indium gallium zinc oxide (ZnInGaO$_4$) (space group R3m), As$_\text{Zn}$ defect, ordered model, charge +1, no free-carrier scattering, 1e20 defects/cm³
functional: r2SCAN + T-matrix and Boltzmann transport
remark: this method missed its lab check on dopants that give free carriers; the defect's scattering is probably a little low; the real, disordered material conducts heat much less well
mean phonon relaxation rate due to defect scattering at 0.5 THz: 0.072 ns⁻¹
mean phonon relaxation rate due to defect scattering at 1 THz: 1.4 ns⁻¹
mean phonon relaxation rate due to defect scattering at 1.5 THz: 13 ns⁻¹
mean phonon relaxation rate due to defect scattering at 2 THz: 150 ns⁻¹
mean phonon relaxation rate due to defect scattering at 3 THz: 66 ns⁻¹
mean phonon relaxation rate due to defect scattering at 4 THz: 72 ns⁻¹

c-boron phosphide, Sb$_\text{P}$ defect, neutral, 1e20 defects/cm³
functional: HSE06 (partly with r2SCAN force constants) + T-matrix and Boltzmann transport
remark: the same calculation in r2SCAN missed its lab check
mean phonon relaxation rate due to defect scattering at 1.5 THz: 0.35 ns⁻¹
mean phonon relaxation rate due to defect scattering at 2 THz: 1.3 ns⁻¹
mean phonon relaxation rate due to defect scattering at 3 THz: 13 ns⁻¹
mean phonon relaxation rate due to defect scattering at 4 THz: 190 ns⁻¹
mean phonon relaxation rate due to defect scattering at 6 THz: 110 ns⁻¹
mean phonon relaxation rate due to defect scattering at 8 THz: 82 ns⁻¹

zinc-blende AlP (space group F-43m), Sn on P's site, charge -1, no free-carrier scattering, 1e20 defects/cm³
functional: HSE06 (partly with r2SCAN force constants) + T-matrix and Boltzmann transport
remark: the same calculation in r2SCAN missed its lab check on dopants that give free carriers; the defect's scattering is probably a little low
mean phonon relaxation rate due to defect scattering at 1 THz: 0.55 ns⁻¹
mean phonon relaxation rate due to defect scattering at 1.5 THz: 5.3 ns⁻¹
mean phonon relaxation rate due to defect scattering at 2 THz: 67 ns⁻¹
mean phonon relaxation rate due to defect scattering at 3 THz: 110 ns⁻¹
mean phonon relaxation rate due to defect scattering at 4 THz: 110 ns⁻¹
mean phonon relaxation rate due to defect scattering at 6 THz: 100 ns⁻¹

gallium arsenide (GaAs), Li$_\text{Ga}$ defect, charge -2, no free-carrier scattering, 1e20 defects/cm³
functional: HSE06 (partly with r2SCAN force constants) + T-matrix and Boltzmann transport
remark: the same calculation in r2SCAN missed its lab check on dopants that give free carriers; the defect's scattering is probably a little low; the change in the bonds probably reaches beyond the atoms calculated; from a small supercell, whose images affect the defect strongly
mean phonon relaxation rate due to defect scattering at 0.5 THz: 0.055 ns⁻¹
mean phonon relaxation rate due to defect scattering at 1 THz: 1.1 ns⁻¹
mean phonon relaxation rate due to defect scattering at 1.5 THz: 9.8 ns⁻¹
mean phonon relaxation rate due to defect scattering at 2 THz: 50 ns⁻¹
mean phonon relaxation rate due to defect scattering at 3 THz: 46 ns⁻¹
mean phonon relaxation rate due to defect scattering at 4 THz: 58 ns⁻¹

monoclinic hafnium oxide (space group P2$_1$/c), N$_\text{O}$ defect, threefold O site, charge -1, no free-carrier scattering, 1e20 defects/cm³
functional: PBEsol (partly with r2SCAN force constants) + T-matrix and Boltzmann transport
remark: the same calculation in r2SCAN missed its lab check on dopants that give free carriers; the defect's scattering is probably a little low; the host's anharmonic force constants fit less well than usual
mean phonon relaxation rate due to defect scattering at 1.5 THz: 0.23 ns⁻¹
mean phonon relaxation rate due to defect scattering at 2 THz: 0.92 ns⁻¹
mean phonon relaxation rate due to defect scattering at 3 THz: 10 ns⁻¹
mean phonon relaxation rate due to defect scattering at 4 THz: 15 ns⁻¹
mean phonon relaxation rate due to defect scattering at 6 THz: 13 ns⁻¹
mean phonon relaxation rate due to defect scattering at 8 THz: 29 ns⁻¹

alpha-alumina, Cl$_\text{O}$ defect, charge +1, no free-carrier scattering, 1e20 defects/cm³
functional: PBEsol (partly with r2SCAN force constants) + T-matrix and Boltzmann transport
remark: the same calculation in r2SCAN missed its lab check on dopants that give free carriers; the defect's scattering is probably a little low
mean phonon relaxation rate due to defect scattering at 2 THz: 0.32 ns⁻¹
mean phonon relaxation rate due to defect scattering at 3 THz: 1.8 ns⁻¹
mean phonon relaxation rate due to defect scattering at 4 THz: 7.7 ns⁻¹
mean phonon relaxation rate due to defect scattering at 6 THz: 120 ns⁻¹
mean phonon relaxation rate due to defect scattering at 8 THz: 130 ns⁻¹
mean phonon relaxation rate due to defect scattering at 12 THz: 130 ns⁻¹

C (space group Fd-3m), interstitial As, charge +1, 2 unpaired electrons, no free-carrier scattering, 1e20 defects/cm³
functional: r2SCAN + T-matrix and Boltzmann transport
remark: this method missed its lab check on dopants that give free carriers; leaves out scattering by the defect's spin or reorientation
mean phonon relaxation rate due to defect scattering at 4 THz: 8.0 ns⁻¹
mean phonon relaxation rate due to defect scattering at 6 THz: 490 ns⁻¹
mean phonon relaxation rate due to defect scattering at 8 THz: 440 ns⁻¹
mean phonon relaxation rate due to defect scattering at 12 THz: 210 ns⁻¹
mean phonon relaxation rate due to defect scattering at 16 THz: 190 ns⁻¹
mean phonon relaxation rate due to defect scattering at 24 THz: 140 ns⁻¹

zinc-blende InP (space group F-43m), Gd on In's site, neutral, 1e20 defects/cm³
functional: r2SCAN + T-matrix and Boltzmann transport
remark: this method missed its lab check
mean phonon relaxation rate due to defect scattering at 0.5 THz: 0.14 ns⁻¹
mean phonon relaxation rate due to defect scattering at 1 THz: 4.3 ns⁻¹
mean phonon relaxation rate due to defect scattering at 1.5 THz: 97 ns⁻¹
mean phonon relaxation rate due to defect scattering at 2 THz: 49 ns⁻¹
mean phonon relaxation rate due to defect scattering at 3 THz: 21 ns⁻¹

gallium nitride (GaN), Gd$_\text{Ga}$ defect, neutral, 1e20 defects/cm³
functional: PBEsol (partly with r2SCAN force constants) + T-matrix and Boltzmann transport
remark: the same calculation in r2SCAN missed its lab check; from a small supercell, whose images affect the defect strongly
mean phonon relaxation rate due to defect scattering at 1 THz: 0.36 ns⁻¹
mean phonon relaxation rate due to defect scattering at 1.5 THz: 2.9 ns⁻¹
mean phonon relaxation rate due to defect scattering at 2 THz: 24 ns⁻¹
mean phonon relaxation rate due to defect scattering at 3 THz: 180 ns⁻¹
mean phonon relaxation rate due to defect scattering at 4 THz: 55 ns⁻¹
mean phonon relaxation rate due to defect scattering at 6 THz: 37 ns⁻¹

4H-silicon carbide (space group P6$_3$mc), vanadium substituting for silicon, 4H polytype, quasi-cubic (k) Si site, charge +1, no free-carrier scattering, 1e20 defects/cm³
functional: PBEsol (partly with r2SCAN force constants) + T-matrix and Boltzmann transport
remark: the same calculation in r2SCAN missed its lab check on dopants that give free carriers; the defect's scattering is probably a little low; from a small supercell, whose images affect the defect strongly
mean phonon relaxation rate due to defect scattering at 2 THz: 0.24 ns⁻¹
mean phonon relaxation rate due to defect scattering at 3 THz: 1.3 ns⁻¹
mean phonon relaxation rate due to defect scattering at 4 THz: 5.0 ns⁻¹
mean phonon relaxation rate due to defect scattering at 6 THz: 97 ns⁻¹
mean phonon relaxation rate due to defect scattering at 8 THz: 110 ns⁻¹
mean phonon relaxation rate due to defect scattering at 12 THz: 64 ns⁻¹

cubic boron arsenide, P$_\text{B}$ defect, neutral, 1e20 defects/cm³
functional: PBEsol (partly with r2SCAN force constants) + T-matrix and Boltzmann transport
remark: the same calculation in r2SCAN missed its lab check; rough, as its electronic state depends on the k-points; the force constants are rough
mean phonon relaxation rate due to defect scattering at 1.5 THz: 7.6 ns⁻¹
mean phonon relaxation rate due to defect scattering at 2 THz: 97 ns⁻¹
mean phonon relaxation rate due to defect scattering at 3 THz: 120 ns⁻¹
mean phonon relaxation rate due to defect scattering at 4 THz: 83 ns⁻¹
mean phonon relaxation rate due to defect scattering at 6 THz: 65 ns⁻¹
mean phonon relaxation rate due to defect scattering at 8 THz: 51 ns⁻¹

MgO (space group Fm-3m), H on O's site, charge +1, no free-carrier scattering, 1e20 defects/cm³
functional: r2SCAN + T-matrix and Boltzmann transport
remark: this method missed its lab check on dopants that give free carriers; the defect's scattering is probably a little low
mean phonon relaxation rate due to defect scattering at 2 THz: 0.38 ns⁻¹
mean phonon relaxation rate due to defect scattering at 3 THz: 1.9 ns⁻¹
mean phonon relaxation rate due to defect scattering at 4 THz: 5.1 ns⁻¹
mean phonon relaxation rate due to defect scattering at 6 THz: 17 ns⁻¹
mean phonon relaxation rate due to defect scattering at 8 THz: 54 ns⁻¹
mean phonon relaxation rate due to defect scattering at 12 THz: 96 ns⁻¹

zinc-blende AlAs (space group F-43m), F on As's site, neutral, F relaxed off the site, like an interstitial beside a vacancy, 1e20 defects/cm³
functional: r2SCAN + T-matrix and Boltzmann transport
remark: this method missed its lab check
mean phonon relaxation rate due to defect scattering at 0.5 THz: 0.056 ns⁻¹
mean phonon relaxation rate due to defect scattering at 1 THz: 1.0 ns⁻¹
mean phonon relaxation rate due to defect scattering at 1.5 THz: 7.2 ns⁻¹
mean phonon relaxation rate due to defect scattering at 2 THz: 42 ns⁻¹
mean phonon relaxation rate due to defect scattering at 3 THz: 74 ns⁻¹
mean phonon relaxation rate due to defect scattering at 4 THz: 96 ns⁻¹

aluminum nitride (AlN), Ce$_\text{Al}$ defect, charge +1, no free-carrier scattering, 1e20 defects/cm³
functional: PBEsol (partly with r2SCAN force constants) + T-matrix and Boltzmann transport
remark: the same calculation in r2SCAN missed its lab check on dopants that give free carriers; the defect's scattering is probably a little low
mean phonon relaxation rate due to defect scattering at 2 THz: 61 ns⁻¹
mean phonon relaxation rate due to defect scattering at 3 THz: 310 ns⁻¹
mean phonon relaxation rate due to defect scattering at 4 THz: 78 ns⁻¹
mean phonon relaxation rate due to defect scattering at 6 THz: 77 ns⁻¹
mean phonon relaxation rate due to defect scattering at 8 THz: 110 ns⁻¹
mean phonon relaxation rate due to defect scattering at 12 THz: 84 ns⁻¹

zinc oxide (ZnO), Cd$_\text{Zn}$ defect, neutral, 1e20 defects/cm³
functional: r2SCAN + T-matrix and Boltzmann transport
remark: this method missed its lab check
mean phonon relaxation rate due to defect scattering at 1.5 THz: 5.8 ns⁻¹
mean phonon relaxation rate due to defect scattering at 2 THz: 75 ns⁻¹
mean phonon relaxation rate due to defect scattering at 3 THz: 33 ns⁻¹
mean phonon relaxation rate due to defect scattering at 4 THz: 26 ns⁻¹

monoclinic gallium oxide, Se$_\text{O}$ defect, threefold (two octahedral Ga neighbors) O site, neutral, 1e20 defects/cm³
functional: HSE06 (partly with r2SCAN force constants) + T-matrix and Boltzmann transport
remark: the same calculation in r2SCAN missed its lab check; the longest shear waves are probably too slow
mean phonon relaxation rate due to defect scattering at 1 THz: 0.26 ns⁻¹

gallium phosphide (GaP), N$_\text{P}$ defect, neutral, 1e20 defects/cm³
functional: HSE06 (partly with r2SCAN force constants) + T-matrix and Boltzmann transport
remark: the same calculation in r2SCAN missed its lab check
mean phonon relaxation rate due to defect scattering at 0.5 THz: 0.0016 ns⁻¹
mean phonon relaxation rate due to defect scattering at 1 THz: 0.032 ns⁻¹
mean phonon relaxation rate due to defect scattering at 1.5 THz: 0.26 ns⁻¹
mean phonon relaxation rate due to defect scattering at 2 THz: 1.4 ns⁻¹
mean phonon relaxation rate due to defect scattering at 3 THz: 22 ns⁻¹

silicon (Si), B$_\text{Si}$ defect, charge -1, no free-carrier scattering, 1e20 defects/cm³
functional: PBEsol (partly with r2SCAN force constants) + T-matrix and Boltzmann transport
remark: the same calculation in r2SCAN missed its lab check on dopants that give free carriers
mean phonon relaxation rate due to defect scattering at 1 THz: 0.020 ns⁻¹
mean phonon relaxation rate due to defect scattering at 1.5 THz: 0.11 ns⁻¹
mean phonon relaxation rate due to defect scattering at 2 THz: 0.42 ns⁻¹
mean phonon relaxation rate due to defect scattering at 3 THz: 6.0 ns⁻¹
mean phonon relaxation rate due to defect scattering at 4 THz: 39 ns⁻¹
mean phonon relaxation rate due to defect scattering at 6 THz: 99 ns⁻¹

β-silicon nitride, O$_\text{i}$ defect, charge -2, no free-carrier scattering, 1e20 defects/cm³
functional: HSE06 (partly with r2SCAN force constants) + T-matrix and Boltzmann transport
remark: the same calculation in r2SCAN missed its lab check on dopants that give free carriers; the defect's scattering is probably a little low; this method makes the pure crystal's conductivity far too high
mean phonon relaxation rate due to defect scattering at 2 THz: 0.38 ns⁻¹
mean phonon relaxation rate due to defect scattering at 3 THz: 5.0 ns⁻¹
mean phonon relaxation rate due to defect scattering at 4 THz: 8.2 ns⁻¹
mean phonon relaxation rate due to defect scattering at 6 THz: 130 ns⁻¹
mean phonon relaxation rate due to defect scattering at 8 THz: 130 ns⁻¹
mean phonon relaxation rate due to defect scattering at 12 THz: 130 ns⁻¹

monoclinic zirconia (space group P2$_1$/c), N$_\text{O}$ defect, threefold O site, charge -1, no free-carrier scattering, 1e20 defects/cm³
functional: PBEsol (partly with r2SCAN force constants) + T-matrix and Boltzmann transport
remark: the same calculation in r2SCAN missed its lab check on dopants that give free carriers; the defect's scattering is probably a little low; the host's anharmonic force constants fit less well than usual
mean phonon relaxation rate due to defect scattering at 1.5 THz: 0.19 ns⁻¹
mean phonon relaxation rate due to defect scattering at 2 THz: 0.59 ns⁻¹
mean phonon relaxation rate due to defect scattering at 3 THz: 5.0 ns⁻¹
mean phonon relaxation rate due to defect scattering at 4 THz: 18 ns⁻¹
mean phonon relaxation rate due to defect scattering at 6 THz: 15 ns⁻¹
mean phonon relaxation rate due to defect scattering at 8 THz: 20 ns⁻¹

wurtzite beryllium oxide (space group P6$_3$mc), As$_\text{O}$ defect, charge -1, no free-carrier scattering, 1e20 defects/cm³
functional: r2SCAN + T-matrix and Boltzmann transport
remark: this method missed its lab check on dopants that give free carriers; the defect's scattering is probably a little low; the change in the bonds probably reaches beyond the atoms calculated
mean phonon relaxation rate due to defect scattering at 3 THz: 6.2 ns⁻¹
mean phonon relaxation rate due to defect scattering at 4 THz: 47 ns⁻¹
mean phonon relaxation rate due to defect scattering at 6 THz: 340 ns⁻¹
mean phonon relaxation rate due to defect scattering at 8 THz: 130 ns⁻¹
mean phonon relaxation rate due to defect scattering at 12 THz: 140 ns⁻¹
mean phonon relaxation rate due to defect scattering at 16 THz: 170 ns⁻¹

zinc-blende GeSi, W$_\text{Si}$ defect, ordered model, neutral, 2 unpaired electrons, 1e20 defects/cm³
functional: PBEsol (partly with r2SCAN force constants) + T-matrix and Boltzmann transport
remark: the same calculation in r2SCAN missed its lab check; leaves out scattering by the defect's spin or reorientation; from a small supercell, whose images affect the defect strongly; the real, disordered material conducts heat much less well
mean phonon relaxation rate due to defect scattering at 0.5 THz: 0.093 ns⁻¹
mean phonon relaxation rate due to defect scattering at 1 THz: 2.4 ns⁻¹
mean phonon relaxation rate due to defect scattering at 1.5 THz: 83 ns⁻¹
mean phonon relaxation rate due to defect scattering at 2 THz: 110 ns⁻¹
mean phonon relaxation rate due to defect scattering at 3 THz: 91 ns⁻¹
mean phonon relaxation rate due to defect scattering at 4 THz: 76 ns⁻¹

bixbyite indium oxide (space group Ia$\bar{3}$), Mg$_\text{i}$ defect, charge +2, no free-carrier scattering, 1e20 defects/cm³
functional: PBEsol (partly with r2SCAN force constants) + T-matrix and Boltzmann transport
remark: the same calculation in r2SCAN missed its lab check on dopants that give free carriers; the defect's scattering is probably a little low
mean phonon relaxation rate due to defect scattering at 0.5 THz: 0.025 ns⁻¹
mean phonon relaxation rate due to defect scattering at 1 THz: 0.52 ns⁻¹
mean phonon relaxation rate due to defect scattering at 1.5 THz: 3.8 ns⁻¹
mean phonon relaxation rate due to defect scattering at 2 THz: 19 ns⁻¹
mean phonon relaxation rate due to defect scattering at 3 THz: 110 ns⁻¹
mean phonon relaxation rate due to defect scattering at 4 THz: 110 ns⁻¹

indium arsenide (InAs), Ge$_\text{As}$ defect, charge -1, no free-carrier scattering, 1e20 defects/cm³
functional: PBEsol (partly with r2SCAN force constants) + T-matrix and Boltzmann transport
remark: the same calculation in r2SCAN missed its lab check on dopants that give free carriers; the defect's scattering is probably a little low; the change in the bonds probably reaches beyond the atoms calculated; the host's gap nearly or wholly closes in this functional
mean phonon relaxation rate due to defect scattering at 0.5 THz: 0.016 ns⁻¹
mean phonon relaxation rate due to defect scattering at 1 THz: 0.91 ns⁻¹
mean phonon relaxation rate due to defect scattering at 1.5 THz: 25 ns⁻¹
mean phonon relaxation rate due to defect scattering at 2 THz: 17 ns⁻¹

rutile germanium dioxide, S$_\text{O}$ defect, neutral, 1e20 defects/cm³
functional: r2SCAN + T-matrix and Boltzmann transport
remark: this method missed its lab check
mean phonon relaxation rate due to defect scattering at 1.5 THz: 0.88 ns⁻¹
mean phonon relaxation rate due to defect scattering at 2 THz: 3.6 ns⁻¹
mean phonon relaxation rate due to defect scattering at 3 THz: 110 ns⁻¹
mean phonon relaxation rate due to defect scattering at 4 THz: 27 ns⁻¹
mean phonon relaxation rate due to defect scattering at 6 THz: 72 ns⁻¹
mean phonon relaxation rate due to defect scattering at 8 THz: 54 ns⁻¹